DFT results

At the r2SCAN with semicore states level, an O atom (bonded to 1 In and 2 Zn at 1.86 to 2.05 Å) in a-InGaZnO4 at a low density of 5.24 g/cm³ (undefected host, quenched structure no. 3) (remark: such values missed their lab check; a learned potential made the glass) shows a ¹⁷O quadrupolar coupling constant C_Q of 4.41 MHz. According to HSE06 on r2SCAN geometries, an O atom (bonded to 2 Ga and 1 Zn; 2.79 Å from the defect) at interstitial H (charge +1; as a hydroxyl; nearest metals Zn at 2.2 Å, Ga at 2.5 Å, Ga at 2.8 Å, Zn at 2.8 Å and In at 3.0 Å) in amorphous In-Ga-Zn-O (In:Ga:Zn = 3:1:2) (remark: such values missed their lab check; a learned potential made the glass) has a ¹⁷O quadrupolar coupling constant C_Q of 4.21 MHz. At the DFT (r2SCAN) level, an O atom (bonded to 2 Ga and 1 Zn; to 1 In, 2 Ga and 1 Zn without the defect; 3.96 Å from the defect) at interstitial H (charge -1; as a hydroxyl; nearest metals Zn at 2.3 Å, Zn at 2.4 Å, In at 2.5 Å, Zn at 2.8 Å and Zn at 3.1 Å) in amorphous In-Ga-Zn-O (In:Ga:Zn = 1:1:2) (remark: such values missed their lab check; a learned potential made the glass; metals trap two of the electrons, and in HSE06 such forms are almost never as stable as charge +1) shows a ¹⁷O quadrupolar coupling constant C_Q of 4.69 MHz and a η_Q of 0.67. According to DFT (r2SCAN), an O atom (bonded to 4 In; 3.12 Å from the defect) at interstitial H (charge +1; as a hydroxyl; nearest metals Ga at 2.3 Å, In at 2.6 Å, In at 2.8 Å, In at 3.0 Å and In at 3.0 Å) in amorphous ternary oxide containing indium and gallium in a mole ratio of 3 to 1 (remark: such values missed their lab check; a learned potential made the glass) has a ¹⁷O quadrupolar coupling constant C_Q of 3.28 MHz and a η_Q of 0.50. At the DFT (r2SCAN) level, an O atom (bonded to 2 Ga and 1 Zn; 3.96 Å from the defect) at an O vacancy (charge +2; the missing O was bonded to 1 In, 1 Ga and 2 Zn; nearest metals In at 2.4 Å, Zn at 2.5 Å, Zn at 2.8 Å, Ga at 3.0 Å and Ga at 3.3 Å) in amorphous In-Ga-Zn-O (In:Ga:Zn = 1:3:2) (remark: such values missed their lab check; a learned potential made the glass) shows a ¹⁷O quadrupolar coupling constant C_Q of 5.96 MHz and a η_Q of 0.54.